Computed values

| Compound | Space group | System | Theory | Remark | Result |
|---|---|---|---|---|---|
| clean (111) surface of nickel | - | Si atom (in SiH3; bonded to 3 H, and to 3 Ni of the surface) of the adsorbed product of the step SiH4 → SiH3* + H*, at a coverage of 1.20/nm² | PBEsol ΔSCF on r²SCAN+rVV10 geometries | its lab check passed, but had no case like this; the product may have lower forms | EB(Si 2p3/2) (EF = 0, calibrated to one experimental line) 99.80 eV |
| bare β-Ga2O3(010) | - | ordered monolayer of the phosphonic acid C8H19O3P (R-PO(OH)2 → RPO3H* + H*, R = octyl, H* on a surface anion) | optB88-vdW on rev-vdW-DF2 geometries | this kind of calculation missed its lab check; at one density or more, protons moved, so the layer isn't quite the equation's product; at one density or more, includes a rearrangement of the surface | grafting density σ with minimum energy per molecule (σ = 1.46, 2.91 or 4.37) 1.46 molecules/nm² |
| ordered Ga₀.₁₂₅Al₀.₈₇₅N | No. 8 | Re_Al, alloy with ordered site occupancy, 4b crystallographic site with 4 adjacent nitrogen atoms, 1.89 Å away on average | r2SCAN | - | rhenium Bader net charge at a total defect charge of -2 0.42 e |
| amorphous In₂O₃ | - | In atom (bonded to 5 O; to 6 O without the defect; 2.66 Å from the defect) at an O vacancy (charge 0; the missing O was bonded to 4 In; nearest metals In at 1.7 Å, In at 2.0 Å, In at 2.3 Å, In at 2.7 Å and In at 3.4 Å) | r2SCAN | such values missed their lab check, which had only other elements; a learned potential made the glass | ¹¹⁵In NQCC (C_Q) 146 MHz; asymmetry parameter η of the electric field gradient tensor 0.35 |
| zinc blende indium phosphide | No. 216 | In_P, total spin moment of 2 μB in the +2 charge state and 3 μB in the +1 charge state | r2SCAN | the spin is unsure; from an extrapolated curve; such barriers missed their lab check, and real ones can be far lower | electron capture barrier Eb (classical, CCD, initial charge state q = +2) 0.27 eV; Marcus electron-capture barrier, q = +2 0.78 eV; Marcus barrier for hole capture in charge state +1 0.05 eV |
| initially bare cubic TaN(100), after adsorbing 10.4 F per nm² | - | reaction F(g) → F(surface), 0.77 nm² cell | rev-vdW-DF2//r²SCAN+rVV10 | not checked against measurements; r2SCAN+rVV10's magnetism here may be an artefact; the starting surface has a lower form | mean differential reaction energy over the range from zero to this coverage -5.59 eV |
| cubic Y2O3 | Ia-3 | Ca on Y's site next to Si on Y's site, charge 0, C1 symmetry, local vibrational mode: the 4th highest of 4, mainly a stretch of O-Si | r2SCAN | its lab check passed, but had no case like this | ²⁸Si→³⁰Si isotope shift of the harmonic frequency for the defect's Si atom -3.2 1/cm; ¹⁶O → ¹⁸O isotope shift of the harmonic frequency for an O atom 1.69 Å from the defect Si atom -18.9 1/cm |
| gas-phase ligand-exchange TS for SiH₃OCH₃ + AlH₃ → SiH₄ + AlH₂(CH₃O) | - | on the singlet surface | ωB97X-D3(BJ) | - | incipient Al–O bond distance 1.80 Å; Mayer bond order of the forming Al-O bond 0.69 |